Relaxed structures from a DFT study of Cu on Zn's site at the Zn core of the 30° Shockley partial in ZnSe (F-43m)

They can include metastable forms and reference structures, such as a clean host or a free molecule. Learned potentials proposed many of the starting structures, and made any amorphous part.

The defect in the dipole's cell (CuSe288Zn287, charge +1), relaxed in r2SCAN:
576
Lattice="21.4935 -19.6491 0.9503 20.2659 19.6491 -1.1305 0 0 16.0278" pbc="T T T"
Se 11.009 9.389 -0.538
Zn 27.234 10.239 -0.522
Se 27.233 12.675 -0.479
Se 15.689 6.119 -0.381
Se 22.657 6.124 -0.351
Zn 24.953 6.961 -0.413
Se 17.988 9.387 -0.377
Se 24.932 9.406 -0.431
Zn 13.333 10.192 -0.438
Zn 20.303 10.207 -0.374
Se 13.359 12.663 -0.433
Se 20.315 12.663 -0.35
Zn 15.688 13.466 -0.36
Zn 22.629 13.492 -0.381
Zn 22.725 3.674 -0.261
Zn 18.006 6.93 -0.345
Se 22.672 15.947 -0.304
Zn 18.077 16.761 -0.262
Se 25.247 -0.417 -0.056
Zn 13.709 0.417 -0.078
Zn 20.598 0.404 -0.091
Zn 27.511 0.45 -0.036
Se 16.148 -3.689 0.125
Zn 25.431 -2.869 0.128
Se 27.865 -6.939 0.249
Se 30.206 -3.622 0.233
Se 13.914 -6.97 0.327
Zn 30.186 -6.115 0.325
Zn 11.541 -2.886 0.284
Zn 9.286 -6.183 0.534
Se 9.275 -3.756 0.601
Zn 32.556 -2.908 0.575
Se 37.237 -3.718 0.665
Zn 4.721 -2.86 0.768
Se 39.704 -0.426 0.816
Se 4.847 -0.405 0.923
Se 32.79 -0.419 0.853
Zn 37.418 0.414 0.861
Zn 9.39 0.342 0.988
Zn 2.561 0.433 0.985
Se 37.587 2.863 1.059
Zn 5.118 3.691 1.208
Zn 33.07 3.781 1.201
Se 33.066 6.201 1.268
Zn 30.734 0.642 1.376
Se 9.811 2.782 1.361
Se 30.753 3.018 1.446
Zn 7.515 6.918 1.401
Se 12.164 6.058 1.53
Zn 28.404 7.013 1.458
Se 28.404 9.443 1.468
Zn 26.08 13.49 1.54
Zn 12.176 3.565 1.574
Se 26.123 6.152 1.582
Zn 14.484 6.896 1.61
Se 14.494 9.367 1.572
Se 21.464 9.392 1.626
Zn 16.815 10.186 1.624
Zn 23.771 10.217 1.581
Se 16.841 12.65 1.643
Se 23.771 12.665 1.612
Se 23.894 2.849 1.743
Se 16.947 2.852 1.718
Zn 19.254 3.668 1.745
Zn 26.172 3.709 1.691
Se 19.183 6.121 1.663
Zn 21.491 6.94 1.653
Zn 19.162 13.475 1.659
Se 19.216 15.934 1.733
Zn 21.537 16.774 1.713
Se 14.86 -0.429 1.932
Se 21.778 -0.415 1.925
Zn 17.143 0.406 1.9
Se 28.713 -0.377 1.977
Zn 24.087 0.399 1.964
Se 24.261 -16.765 2.115
Zn 19.641 -15.944 2.136
Se 19.622 -3.679 2.081
Se 26.642 -3.658 2.149
Zn 14.974 -2.878 2.124
Zn 21.929 -2.863 2.08
Se 19.704 -13.493 2.208
Se 26.663 -13.499 2.231
Zn 22.025 -12.667 2.191
Se 22.043 -10.211 2.208
Zn 17.414 -9.392 2.245
Zn 24.364 -9.396 2.226
Se 17.381 -6.947 2.218
Se 24.357 -6.936 2.187
Zn 19.69 -6.13 2.171
Zn 26.677 -6.123 2.236
Zn 28.959 -2.831 2.181
Zn 15.119 -12.65 2.292
Se 29.019 -10.251 2.316
Se 15.103 -10.214 2.325
Se 31.354 -6.946 2.349
Zn 12.745 -6.153 2.333
Se 12.696 -3.721 2.282
Zn 31.338 -9.428 2.4
Zn 10.455 -9.409 2.478
Se 10.443 -6.979 2.524
Zn 33.688 -6.171 2.515
Se 33.737 -3.695 2.584
Zn 8.139 -2.89 2.615
Zn 36.087 -2.901 2.672
Se 5.831 -3.719 2.751
Zn 40.864 0.421 2.831
Se 8.258 -0.507 2.891
Se 36.245 -0.434 2.853
Zn 33.99 0.456 2.888
Se 1.394 -0.414 2.97
Zn 6.026 0.401 2.955
Zn 36.473 3.712 3.075
Se 6.277 2.849 3.212
Se 34.153 2.885 3.182
Zn 31.901 7.005 3.288
Zn 8.668 3.537 3.386
Se 8.675 6.045 3.407
Se 29.585 6.219 3.442
Zn 29.508 3.799 3.458
Zn 10.991 6.896 3.513
Se 11.005 9.377 3.465
Zn 27.234 10.238 3.485
Se 27.23 12.673 3.528
Se 13.419 2.816 3.618
Se 15.684 6.108 3.622
Zn 24.957 6.961 3.593
Se 17.986 9.382 3.629
Se 24.933 9.405 3.578
Zn 13.329 10.188 3.566
Zn 20.302 10.204 3.632
Se 13.356 12.66 3.572
Zn 15.686 13.465 3.646
Zn 22.628 13.489 3.626
Se 27.321 2.832 3.653
Zn 15.732 3.647 3.695
Zn 22.731 3.674 3.738
Se 22.66 6.126 3.657
Zn 18.001 6.924 3.659
Se 20.314 12.66 3.657
Se 22.67 15.943 3.703
Zn 18.078 16.761 3.745
Se 20.432 2.852 3.759
Se 11.394 -0.531 3.913
Se 18.309 -0.418 3.917
Zn 13.63 0.363 3.902
Zn 20.605 0.403 3.913
Se 25.298 -0.384 3.952
Cu 27.549 0.453 3.963
Se 20.776 -16.776 4.131
Zn 23.105 -15.941 4.119
Se 16.149 -3.689 4.133
Se 23.123 -3.671 4.093
Zn 18.446 -2.867 4.075
Zn 25.432 -2.818 4.125
Se 23.174 -13.486 4.192
Zn 18.563 -12.665 4.22
Zn 25.502 -12.671 4.225
Se 18.568 -10.216 4.243
Se 25.529 -10.21 4.235
Zn 20.883 -9.395 4.212
Se 20.862 -6.942 4.178
Zn 16.213 -6.135 4.223
Zn 23.178 -6.126 4.182
Se 30.198 -3.617 4.235
Se 16.247 -13.494 4.283
Zn 13.938 -9.405 4.337
Zn 27.857 -9.404 4.3
Se 13.912 -6.968 4.328
Se 27.863 -6.932 4.252
Zn 30.185 -6.106 4.329
Zn 11.544 -2.891 4.32
Se 11.625 -10.214 4.463
Zn 9.277 -6.172 4.545
Se 9.26 -3.749 4.612
Zn 32.542 -2.903 4.581
Se 37.238 -3.719 4.672
Zn 4.719 -2.868 4.777
Se 39.709 -0.426 4.828
Se 4.823 -0.411 4.928
Se 32.748 -0.41 4.857
Zn 37.421 0.413 4.87
Zn 2.545 0.435 4.982
Se 37.588 2.862 5.067
Zn 5.106 3.695 5.199
Zn 33.062 3.778 5.204
Se 33.061 6.199 5.274
Zn 30.682 0.652 5.39
Se 9.904 2.786 5.446
Se 30.74 3.022 5.441
Zn 7.508 6.932 5.372
Se 12.186 6.105 5.536
Zn 28.404 7.009 5.456
Se 28.404 9.439 5.475
Zn 26.086 13.497 5.545
Zn 12.212 3.637 5.582
Zn 26.174 3.693 5.62
Se 26.126 6.143 5.59
Zn 14.507 6.917 5.614
Se 14.501 9.383 5.578
Se 21.465 9.393 5.633
Zn 16.823 10.195 5.629
Zn 23.772 10.22 5.588
Se 16.844 12.657 5.649
Se 23.776 12.67 5.62
Se 16.941 2.851 5.72
Zn 19.249 3.667 5.746
Se 19.18 6.121 5.67
Zn 21.49 6.94 5.657
Zn 19.165 13.478 5.665
Se 19.221 15.937 5.74
Zn 21.542 16.778 5.72
Zn 10.298 0.335 5.826
Se 23.893 2.852 5.75
Se 14.842 -0.429 5.925
Se 21.77 -0.418 5.935
Zn 17.13 0.405 5.897
Zn 24.07 0.398 5.89
Se 28.686 -0.436 5.954
Se 24.253 -16.764 6.119
Zn 19.643 -15.945 6.145
Se 19.62 -3.681 6.089
Se 26.639 -3.67 6.147
Zn 14.981 -2.872 6.133
Zn 21.928 -2.866 6.077
Se 19.704 -13.494 6.217
Se 26.658 -13.495 6.228
Zn 22.025 -12.67 6.2
Se 22.042 -10.214 6.216
Zn 24.364 -9.401 6.234
Se 17.38 -6.949 6.225
Se 24.354 -6.941 6.194
Zn 19.689 -6.131 6.177
Zn 26.673 -6.133 6.241
Zn 28.968 -2.872 6.209
Zn 15.114 -12.65 6.297
Se 15.1 -10.214 6.331
Se 29.017 -10.243 6.311
Zn 17.411 -9.394 6.251
Zn 12.75 -6.172 6.344
Se 12.71 -3.741 6.294
Zn 31.34 -9.431 6.402
Se 31.354 -6.948 6.352
Zn 10.455 -9.419 6.481
Se 10.446 -6.989 6.522
Zn 33.687 -6.172 6.52
Se 33.735 -3.694 6.585
Zn 8.153 -2.877 6.645
Zn 36.086 -2.901 6.677
Se 5.843 -3.708 6.758
Zn 40.876 0.419 6.844
Se 8.21 -0.443 6.852
Se 36.234 -0.434 6.855
Zn 5.976 0.466 6.925
Zn 33.975 0.453 6.877
Se 1.411 -0.412 6.987
Zn 36.469 3.71 7.08
Se 6.28 2.895 7.205
Se 34.148 2.882 7.186
Zn 31.902 7.007 7.295
Zn 8.665 3.665 7.363
Se 8.666 6.126 7.398
Se 29.584 6.221 7.449
Zn 29.544 3.806 7.458
Zn 11.003 6.911 7.524
Se 11.009 9.389 7.474
Zn 27.235 10.238 7.491
Se 27.234 12.675 7.534
Se 13.445 2.844 7.624
Se 15.69 6.12 7.632
Zn 24.956 6.958 7.594
Se 17.989 9.388 7.636
Se 24.934 9.403 7.584
Zn 13.333 10.192 7.574
Zn 20.304 10.208 7.639
Se 13.358 12.664 7.578
Zn 22.632 13.494 7.632
Se 27.323 2.877 7.663
Zn 15.757 3.666 7.707
Zn 22.724 3.677 7.738
Se 22.658 6.127 7.664
Zn 18.007 6.931 7.667
Se 20.318 12.664 7.663
Zn 15.688 13.466 7.652
Se 22.679 15.949 7.71
Se 20.427 2.853 7.766
Zn 18.078 16.761 7.751
Se 18.297 -0.417 7.922
Se 25.232 -0.423 7.943
Zn 13.714 0.417 7.927
Zn 20.594 0.405 7.918
Zn 27.49 0.447 7.899
Se 11.472 -0.471 7.963
Se 20.78 -16.777 8.14
Zn 23.109 -15.944 8.13
Se 16.148 -3.691 8.142
Se 23.113 -3.68 8.099
Zn 18.445 -2.865 8.083
Zn 25.429 -2.874 8.123
Se 23.178 -13.489 8.201
Zn 18.56 -12.667 8.226
Zn 25.509 -12.681 8.235
Se 25.53 -10.218 8.243
Zn 20.88 -9.399 8.219
Se 20.858 -6.946 8.185
Zn 16.213 -6.137 8.23
Zn 23.173 -6.135 8.187
Se 16.243 -13.495 8.289
Se 18.565 -10.218 8.25
Zn 13.938 -9.407 8.346
Zn 27.861 -9.421 8.31
Se 13.913 -6.971 8.342
Se 27.864 -6.945 8.259
Zn 30.187 -6.128 8.34
Se 30.209 -3.637 8.255
Zn 11.548 -2.889 8.291
Se 11.623 -10.213 8.472
Zn 9.288 -6.189 8.543
Se 9.281 -3.76 8.605
Zn 32.553 -2.916 8.59
Se 37.237 -3.718 8.677
Zn 4.729 -2.86 8.78
Se 39.701 -0.426 8.83
Se 4.876 -0.404 8.945
Se 32.771 -0.422 8.872
Zn 37.414 0.413 8.87
Zn 2.58 0.43 9.003
Zn 9.408 0.358 8.958
Se 37.585 2.862 9.071
Zn 5.122 3.688 9.218
Zn 33.073 3.781 9.21
Se 33.062 6.2 9.281
Zn 30.727 0.655 9.396
Se 9.812 2.788 9.371
Zn 7.516 6.916 9.413
Se 30.747 3.023 9.453
Se 12.164 6.061 9.542
Zn 28.407 7.011 9.466
Se 28.404 9.44 9.482
Zn 12.177 3.57 9.58
Se 26.125 6.148 9.598
Zn 14.485 6.896 9.622
Se 14.494 9.368 9.585
Se 21.464 9.392 9.64
Zn 16.815 10.186 9.637
Zn 23.772 10.217 9.594
Se 23.774 12.666 9.626
Zn 26.084 13.488 9.553
Se 16.944 2.851 9.732
Zn 26.16 3.707 9.661
Se 19.181 6.121 9.677
Zn 21.489 6.94 9.665
Se 16.842 12.651 9.655
Zn 19.163 13.475 9.672
Se 19.219 15.934 9.745
Zn 21.54 16.774 9.725
Se 23.89 2.853 9.757
Zn 19.251 3.668 9.757
Se 14.851 -0.431 9.947
Se 21.767 -0.42 9.94
Zn 17.138 0.405 9.917
Zn 24.057 0.407 9.926
Se 28.698 -0.413 9.957
Se 24.266 -16.767 10.128
Zn 19.64 -15.945 10.149
Se 19.62 -3.682 10.096
Zn 14.974 -2.881 10.14
Zn 21.927 -2.87 10.088
Se 19.702 -13.495 10.222
Se 26.664 -13.501 10.245
Zn 22.023 -12.669 10.205
Se 22.041 -10.214 10.222
Zn 24.363 -9.402 10.239
Se 17.379 -6.949 10.233
Se 24.353 -6.942 10.2
Zn 19.688 -6.133 10.185
Zn 26.675 -6.142 10.246
Se 26.636 -3.673 10.157
Zn 28.961 -2.891 10.206
Zn 15.117 -12.651 10.305
Se 29.019 -10.254 10.33
Se 15.101 -10.216 10.34
Zn 17.412 -9.395 10.259
Zn 12.744 -6.154 10.348
Se 12.693 -3.72 10.299
Zn 31.339 -9.434 10.415
Se 31.356 -6.952 10.365
Zn 10.455 -9.412 10.491
Se 10.442 -6.981 10.537
Zn 33.69 -6.176 10.529
Se 33.74 -3.698 10.597
Zn 8.153 -2.917 10.625
Zn 36.091 -2.902 10.685
Se 5.837 -3.718 10.766
Zn 40.868 0.421 10.841
Se 8.296 -0.521 10.866
Se 36.243 -0.435 10.864
Zn 33.99 0.456 10.894
Se 1.4 -0.415 10.981
Zn 6.046 0.408 10.988
Zn 36.474 3.711 11.087
Se 6.285 2.851 11.228
Se 34.151 2.884 11.194
Zn 31.905 7.008 11.302
Zn 8.675 3.541 11.401
Se 8.677 6.047 11.421
Zn 29.55 3.809 11.476
Se 29.586 6.222 11.458
Zn 10.993 6.896 11.527
Se 11.006 9.376 11.48
Zn 27.233 10.233 11.499
Se 27.227 12.668 11.543
Se 13.41 2.818 11.631
Se 15.681 6.105 11.636
Zn 24.954 6.958 11.607
Se 17.985 9.382 11.643
Se 24.931 9.402 11.592
Zn 13.33 10.186 11.58
Zn 20.3 10.204 11.646
Se 13.358 12.658 11.586
Zn 22.628 13.489 11.64
Se 27.326 2.883 11.68
Zn 15.729 3.645 11.709
Se 22.658 6.125 11.671
Zn 17.999 6.923 11.672
Se 20.314 12.66 11.67
Zn 15.688 13.464 11.659
Se 22.672 15.943 11.716
Se 20.429 2.851 11.774
Zn 22.724 3.677 11.754
Zn 18.08 16.761 11.757
Se 18.305 -0.42 11.934
Zn 13.612 0.372 11.898
Zn 20.6 0.404 11.932
Zn 27.487 0.457 11.936
Se 11.355 -0.537 11.962
Se 25.236 -0.424 11.954
Se 20.778 -16.776 12.144
Zn 23.108 -15.943 12.132
Se 16.148 -3.69 12.149
Se 23.114 -3.681 12.107
Zn 18.446 -2.869 12.091
Zn 25.428 -2.88 12.141
Se 23.174 -13.488 12.205
Zn 18.562 -12.667 12.234
Zn 25.502 -12.674 12.239
Se 25.529 -10.212 12.249
Zn 20.882 -9.399 12.226
Se 20.859 -6.946 12.193
Zn 16.212 -6.136 12.239
Zn 23.175 -6.137 12.196
Se 16.245 -13.494 12.296
Se 18.566 -10.218 12.257
Zn 27.857 -9.409 12.314
Se 13.911 -6.967 12.343
Se 27.863 -6.936 12.267
Zn 30.187 -6.121 12.347
Se 30.205 -3.624 12.256
Zn 11.534 -2.91 12.335
Zn 13.938 -9.404 12.351
Se 11.624 -10.213 12.477
Zn 9.274 -6.184 12.561
Se 9.253 -3.759 12.633
Zn 32.556 -2.913 12.597
Se 37.24 -3.72 12.684
Zn 4.721 -2.871 12.792
Se 39.71 -0.426 12.836
Se 4.832 -0.413 12.942
Se 32.774 -0.419 12.879
Zn 37.424 0.414 12.879
Zn 2.55 0.435 12.994
Se 37.589 2.863 13.078
Zn 5.108 3.695 13.217
Zn 33.076 3.784 13.221
Se 33.063 6.203 13.29
Zn 30.735 0.66 13.42
Zn 7.509 6.932 13.388
Se 9.902 2.79 13.466
Se 30.75 3.027 13.466
Zn 28.407 7.01 13.478
Se 28.403 9.439 13.49
Zn 12.211 3.639 13.603
Se 12.186 6.105 13.552
Se 26.125 6.148 13.606
Zn 14.507 6.917 13.629
Se 14.501 9.382 13.593
Se 21.463 9.391 13.647
Zn 16.822 10.194 13.643
Zn 23.77 10.219 13.602
Se 23.774 12.668 13.634
Zn 26.084 13.494 13.562
Se 16.936 2.849 13.734
Zn 26.163 3.707 13.69
Se 19.177 6.118 13.683
Zn 21.486 6.939 13.673
Se 16.844 12.656 13.663
Zn 19.165 13.478 13.679
Zn 21.54 16.778 13.733
Se 23.892 2.852 13.766
Zn 19.245 3.665 13.763
Se 19.219 15.937 13.753
Se 14.817 -0.428 13.931
Se 21.775 -0.42 13.949
Zn 10.288 0.35 13.888
Zn 17.115 0.402 13.909
Se 28.7 -0.405 13.965
Zn 24.067 0.407 13.952
Se 24.256 -16.765 14.133
Se 19.621 -3.682 14.103
Zn 14.977 -2.872 14.146
Zn 21.928 -2.87 14.099
Zn 19.644 -15.945 14.157
Se 19.705 -13.494 14.23
Se 26.659 -13.495 14.242
Zn 22.026 -12.669 14.213
Se 22.043 -10.214 14.23
Zn 24.365 -9.402 14.249
Se 17.381 -6.949 14.239
Se 24.355 -6.941 14.209
Zn 19.69 -6.132 14.193
Se 26.638 -3.67 14.168
Zn 28.963 -2.884 14.217
Zn 15.117 -12.649 14.312
Se 15.101 -10.213 14.345
Se 29.017 -10.243 14.327
Zn 17.412 -9.394 14.265
Zn 26.676 -6.14 14.259
Se 12.704 -3.738 14.312
Zn 31.341 -9.433 14.419
Se 31.356 -6.95 14.37
Zn 12.748 -6.172 14.359
Zn 10.455 -9.418 14.498
Se 10.444 -6.988 14.54
Zn 33.691 -6.176 14.535
Se 33.741 -3.699 14.602
Zn 8.147 -2.879 14.669
Zn 36.091 -2.902 14.691
Se 5.839 -3.711 14.776
Se 8.2 -0.448 14.881
Se 36.25 -0.436 14.868
Zn 40.872 0.42 14.853
Zn 34 0.458 14.902
Se 1.405 -0.412 14.993
Zn 5.97 0.467 14.951
Zn 36.475 3.713 15.094
Se 6.278 2.895 15.224
Se 34.155 2.886 15.202
Zn 31.903 7.009 15.313
Zn 8.663 3.664 15.388
Se 8.665 6.126 15.414
Zn 29.548 3.808 15.497
Se 29.586 6.222 15.468
Zn 11.002 6.91 15.541
Se 13.443 2.844 15.641
Se 27.327 2.879 15.695
Zn 15.755 3.665 15.725
Se 20.427 2.851 15.778
Se 18.297 -0.417 15.93
Se 11.462 -0.465 15.997
Zn 23.109 -15.943 16.144
Se 23.116 -3.677 16.116
Zn 18.445 -2.864 16.097
Se 20.779 -16.776 16.153
Se 23.178 -13.488 16.214
Zn 18.563 -12.666 16.24
Zn 25.51 -12.678 16.25
Zn 20.882 -9.397 16.233
Se 20.86 -6.944 16.2
Zn 16.213 -6.135 16.244
Zn 23.175 -6.132 16.204
Se 16.247 -13.493 16.303
Se 18.567 -10.217 16.264
Se 25.532 -10.215 16.258
Zn 27.862 -9.417 16.326
Zn 13.939 -9.407 16.36
Se 11.624 -10.212 16.487
